Computed values

compound, space group, case, functional, electron affinity [eV], lab value
CdZnO2, Pna21, "(100) surface, 11.8 Å film", r2SCAN, 4.92, -
monoclinic ordered AlAs0.4Sb0.6, Cm, "(010) slab, slab thickness = 8.4 Å", r2SCAN, 4.10, -
GeO2, Pnma, "(100) surface, 9.7 Å film", HSE06, 3.57, -
InGaAlP3, Cc, "(010) surface, 17.8 Å film", PBEsol, 4.20, -
Cd2SeTe, I-42d, "(110) surface, 4.4 Å film", HSEsol, 3.42, -
rhombohedral V3PO7, R3m, "(11-20) slab, slab thickness = 4.0 Å", HISS, 3.34, -
tetragonal ScCuOS, P4/nmm, "(100) slab, slab thickness = 3.6 Å", r2SCAN+D3(BJ)-ATM, 3.18, -
orthorhombic Ga2STe2, Imm2, "(100) slab, slab thickness = 10.3 Å", HSE06, 3.61, -
BaIn2Te4, I422, "(100) surface, 12.7 Å film", HISS, 3.94, -
rhombohedral zinc hexafluorostannate (ZnSnF6), R-3, "(10-10) slab, slab thickness = 7.6 Å", PBEsol, 6.33, -
hexagonal lanthanum fluoride selenide (LaSeF), P63/mmc, "(11-20) slab, slab thickness = 4.2 Å", HSE06, 3.71, -
orthorhombic tin monoxide (SnO), Pca21, "two-dimensional structure, number of layers: 2", rVV10, 3.00, "SnO (P4/nmm): electron affinity = 3.8 eV (printed film about 4 nm thick, UPS)"